Q: What does r²SCAN give for P substituting for Te (site 3 of 3) in Sc5SiTe5 (space group P-1) (1 in 15)?
A: The lattice parameter a is 5.772 Å, the cell length b is 7.092 Å, the unit-cell edge length c is 8.139 Å, the average distance from the impurity site to the 5 nearest atoms is 2.690 Å and the volumetric strain based on volume per atom is -1.472 %.

Task: estimate the r²SCAN result for the (001) facet of Mn₄GeS₈ (space group F4̄3m) (film thickness 13.9 Å).
Answer: mean nearest-neighbour distance 2.337 Å, slab thickness between the outermost nuclei 12.78 Å and shortest interatomic contact 2.275 Å

Q: What does HSE06 give for the (100) surface of W3Mo (space group I4/mmm) (11.1 Å film)?
A: The density of states within about 0.2 eV of the Fermi energy is 0.542 states/eV per atom.

Q: What does PBEsol give for a neutral interstitial copper atom in Zn₂Cr₃AlSe₈ (space group R3̄m) (relative to the pure elements, supercell of 28 atoms)?
A: The defect formation energy is 1.2 eV.